bare Co(0001), reaction Ru(tmm)(CO)3 → C7H5O3Ru* + H* (by C-H scission; Ru(tmm)(CO)3 = tricarbonyl(trimethylenemethane)ruthenium) at a full inhibitor layer of ethanol (bound by EtOH → C2H5O* + ½ H2; 5.4 per nm²), less one molecule per cell,, 1.47 nm² cell, gas at 10 Pa | transition-state theory on rev-vdW-DF2//r²SCAN+rVV10 (remark: not checked against measurements; assumes that the H is carried off; from a constrained structure, not a true saddle; the inhibitors move aside, over an unknown barrier; the reference layer relaxed to a lower form; the top may be a constrained point on the way into the layer; with estimated vibrations) | log10 of the net rate per site in s⁻¹, ignoring competing reactions (150 °C) -9.0 | log10 of the net rate per site in s⁻¹, ignoring competing reactions (250 °C) -7.7 | log10 of the net rate per site in s⁻¹, ignoring competing reactions (350 °C) -6.7
clean TiSi$_{2}$(001) with the C54 structure, reaction MoO2Br2 → MoO2* + Br* + Br* (in which further bonds part too), lateral cell area 1.57 nm², under 10 Pa of gas | transition-state theory on rev-vdW-DF2//r²SCAN+rVV10 (remark: this method missed its lab check on sticking probabilities; a lower path may exist; includes a rearrangement of the surface; its electronic state is in doubt; other bonds change too; the slab has a lower form) | log10 of the net rate per site in s⁻¹, ignoring competing reactions (150 °C) 4.2 | log10 of the net rate per site in s⁻¹, ignoring competing reactions (250 °C) 4.1 | log10 of the net rate per site in s⁻¹, ignoring competing reactions (350 °C) 4.1 | log10 of the net rate per site in s⁻¹, ignoring competing reactions (450 °C) 4.0
clean Pt(111) surface, reaction [C4H9S]* + Hf(NMe2)4 → NMe2* + [C4H9S]Hf(NMe2)3 (Hf(NMe2)4 = tetrakis(dimethylamido)hafnium) at a full inhibitor layer of butanethiol (bound by BuSH → C4H9S* + ½ H2; 5.4 per nm²), lateral cell area 1.67 nm², under 10 Pa of gas | transition-state theory on optB88-vdW//r²SCAN+rVV10 (remark: not checked against measurements; a surface atom is drawn up, over an unknown barrier; an inhibitor lifts off the surface, over an unknown barrier; from a constrained structure, not a true saddle; the final products' energy is unknown; with estimated vibrations) | log10 of the net rate per site in s⁻¹, ignoring competing reactions (150 °C) -37.3 | log10 of the net rate per site in s⁻¹, ignoring competing reactions (250 °C) -31.4 | log10 of the net rate per site in s⁻¹, ignoring competing reactions (350 °C) -27.3
clean Mo(110) surface, reaction [C5H13O2Si]* + Mo(NtBu)2(NMe2)2 → NMe2* + [C5H13O2Si]Mo(NtBu)2(NMe2)* (Mo(NtBu)2(NMe2)2 = bis(tert-butylimido)bis(dimethylamido)molybdenum) at a full inhibitor layer of trimethoxy(propyl)silane (bound by Si(nPr)(OMe)3 → SiC5H13O2* + CH2O* + ½ H2; 2.0 per nm²), lateral cell area 1.54 nm², under 10 Pa of gas | transition-state theory on rev-vdW-DF2//r²SCAN+rVV10 (remark: not checked against measurements; from a constrained structure, not a true saddle; the product can fall back, so it assumes a further step that takes 1 s; with estimated vibrations) | log10 of the net rate per site in s⁻¹, ignoring competing reactions (150 °C) -37.6 | log10 of the net rate per site in s⁻¹, ignoring competing reactions (250 °C) -34.2 | log10 of the net rate per site in s⁻¹, ignoring competing reactions (350 °C) -31.8
methylated amorphous SiO$_{2}$ with 2.8 Si-CH$_{3}$/nm² and 1.4 OH/nm² (model of SiOCH), reaction PhSH → SPh* + H* (by S-H scission, opening one of the surface's Si-O bonds; PhSH = benzenethiol), lateral cell area 1.45 nm², under 10 Pa of gas | transition-state theory on optB88-vdW//r²SCAN+rVV10 (remark: r2SCAN+rVV10 missed its lab check on sticking probabilities; one patch of a glass that a learned potential made; the saddle may be that of another motion; the slab may have a lower form; with estimated vibrations) | log10 of the net rate per site in s⁻¹, ignoring competing reactions (150 °C) -16.8 | log10 of the net rate per site in s⁻¹, ignoring competing reactions (250 °C) -13.8 | log10 of the net rate per site in s⁻¹, ignoring competing reactions (350 °C) -11.8 | log10 of the net rate per site in s⁻¹, ignoring competing reactions (450 °C) -10.3
bare W(110), reaction HfCp(NMe2)3 → Hf(C5H5)(NMe2)2* + NMe2* (HfCp(NMe2)3 = (cyclopentadienyl)tris(dimethylamido)hafnium) at a full inhibitor layer of methanesulfonic acid (bound by MeSO3H → CH3SO3* + ½ H2; 6.1 per nm²), 1.48 nm² cell, gas at 10 Pa | transition-state theory on rev-vdW-DF2//r²SCAN+rVV10 (remark: not checked against measurements; a surface atom is drawn up, over an unknown barrier; from a constrained structure, not a true saddle; its electronic state is in doubt; the final products' energy is unknown; with estimated vibrations) | log10 of the net rate per site in s⁻¹, ignoring competing reactions (150 °C) -96.1 | log10 of the net rate per site in s⁻¹, ignoring competing reactions (250 °C) -79.1 | log10 of the net rate per site in s⁻¹, ignoring competing reactions (350 °C) -67.5
amorphous Al$_{2}$O$_{3}$ film surface with an areal OH density of 7.2/nm², reaction GeCl4 → GeCl3* + Cl*, lateral cell area 1.11 nm², under 10 Pa of gas | transition-state theory on rev-vdW-DF2//r²SCAN+rVV10 (remark: this method missed its lab check on sticking probabilities; a lower path may exist; a product has no bond to the surface, and might desorb; includes a surface proton's move; one patch of a glass that a learned potential made; the product can fall back, so it assumes a further step that takes 1 s; the saddle may be that of another motion; the slab has a lower form; with estimated vibrations) | log10 of the net rate per site in s⁻¹, ignoring competing reactions (150 °C) -3.3 | log10 of the net rate per site in s⁻¹, ignoring competing reactions (250 °C) -5.1 | log10 of the net rate per site in s⁻¹, ignoring competing reactions (350 °C) -6.5 | log10 of the net rate per site in s⁻¹, ignoring competing reactions (450 °C) -7.5
amorphous HfO2 with 6.7 OH per nm², reaction O-[C3H9Si]* + MoCl5 → O-MoCl4* + [C3H9Si]Cl at a full inhibitor layer of (dimethylamino)trimethylsilane (bound by SiMe3(NMe2) + H* → SiC3H9* + C2H7N; 2.5 per nm²), 1.19 nm² cell, gas at 10 Pa | transition-state theory on r²SCAN+rVV10 (remark: not checked against measurements; an unconfirmed saddle; one patch of a glass that a learned potential made; other bonds change too; with estimated vibrations) | log10 of the net rate per site in s⁻¹, ignoring competing reactions (250 °C) -9.7 | log10 of the net rate per site in s⁻¹, ignoring competing reactions (400 °C) -8.0 | log10 of the net rate per site in s⁻¹, ignoring competing reactions (550 °C) -6.9
amorphous TiO$_{2}$ film surface with an areal OH density of 4.1/nm², reaction O-H* + Hf(MeCp)2Me(OMe) → O-Hf(MeCp)2Me* + MeOH (Hf(MeCp)2Me(OMe) = methoxo(methyl)bis(methylcyclopentadienyl)hafnium), lateral cell area 1.46 nm², under 10 Pa of gas | transition-state theory on r²SCAN+rVV10 (remark: this method missed its lab check on sticking probabilities; one patch of a glass that a learned potential made; with estimated vibrations) | log10 of the net rate per site in s⁻¹, ignoring competing reactions (150 °C) 4.1 | log10 of the net rate per site in s⁻¹, ignoring competing reactions (250 °C) 4.1 | log10 of the net rate per site in s⁻¹, ignoring competing reactions (350 °C) 4.0 | log10 of the net rate per site in s⁻¹, ignoring competing reactions (450 °C) 3.6
TiN (100), bare, reaction [C5H4N]* + Mo(NtBu)2(NMe2)2 → NMe2* + [C5H4N]Mo(NtBu)2(NMe2)* (Mo(NtBu)2(NMe2)2 = bis(tert-butylimido)bis(dimethylamido)molybdenum) at a full inhibitor layer of pyridine (bound by pyridine → C5H4N* + ½ H2; 4.5 per nm²), less one molecule per cell,, lateral cell area 1.78 nm², under 10 Pa of gas | transition-state theory on rev-vdW-DF2//r²SCAN+rVV10 (remark: not checked against measurements; from a constrained structure, not a true saddle; the final products' energy is unknown; with estimated vibrations) | log10 of the net rate per site in s⁻¹, ignoring competing reactions (150 °C) -51.4 | log10 of the net rate per site in s⁻¹, ignoring competing reactions (250 °C) -43.0 | log10 of the net rate per site in s⁻¹, ignoring competing reactions (350 °C) -37.2
a-Si$_{3}$N$_{4}$ with 4.3 NH$_{2}$/nm² and 4.3 NH/nm², reaction MoF6 → MoF5* + F* at a full inhibitor layer of acetic acid (bound by AcOH + NH2* → C2H3O2* + NH3; 4.3 per nm²), less one molecule per cell,, lateral cell area 1.16 nm², under 10 Pa of gas | transition-state theory on r²SCAN+rVV10 (remark: not checked against measurements; its edge-sharing tetrahedra may be unusually reactive; one patch of a glass that a learned potential made; the product can fall back, so it assumes a further step that takes 1 s; the slab has a lower form; with estimated vibrations) | log10 of the net rate per site in s⁻¹, ignoring competing reactions (250 °C) -1.4 | log10 of the net rate per site in s⁻¹, ignoring competing reactions (400 °C) -4.1 | log10 of the net rate per site in s⁻¹, ignoring competing reactions (550 °C) -5.9
bare Cu(111), reaction Hf(NEtMe)4 → Hf(NEtMe)3* + NEtMe* (Hf(NEtMe)4 = tetrakis(ethylmethylamido)hafnium), 1.48 nm² cell, gas at 10 Pa | transition-state theory on optB88-vdW//r²SCAN+rVV10 (remark: r2SCAN+rVV10 missed its lab check on sticking probabilities; the product can fall back, so it assumes a further step that takes 1 s) | log10 of the net rate per site in s⁻¹, ignoring competing reactions (150 °C) 3.4 | log10 of the net rate per site in s⁻¹, ignoring competing reactions (250 °C) -0.2 | log10 of the net rate per site in s⁻¹, ignoring competing reactions (350 °C) -2.8 | log10 of the net rate per site in s⁻¹, ignoring competing reactions (450 °C) -4.6